Simulation summary

pristine ruthenium (0001) substrate, surface Ru atom (bonded to 9 Ru, and to C and O of the adsorbate; 0.1 Å above the adsorbate-free surface's top heavy atom) beside intact adsorbed butanal, adsorption density 0.99 nm⁻²
functional: r²SCAN ΔSCF on r²SCAN+rVV10 geometries
remark: its lab check passed, but had no case like this
Fermi-referenced Ru 3d5/2 XPS binding energy calibrated to a single measured peak: 279.77 eV
Ru 3d5/2 core-level shift with respect to the substrate line: -0.22 eV
initial-state contribution to the Ru 3d5/2 core-level shift relative to the substrate peak: -0.17 eV
Ru 3d5/2 final-state shift vs. the substrate line: -0.05 eV

bare RuAl(110), surface Ru atom (bonded to 6 Al and 4 Ru, and to Ti of the adsorbate; 0.1 Å below the adsorbate-free surface's top heavy atom) beside intact adsorbed TiF4, coverage 1.00 per nm²
functional: r²SCAN ΔSCF on r²SCAN+rVV10 geometries
remark: its lab check passed, but had no case like this; its calibration, in a metal, may not carry over
Fermi-referenced Ru 3d5/2 XPS binding energy calibrated to a single measured peak: 278.83 eV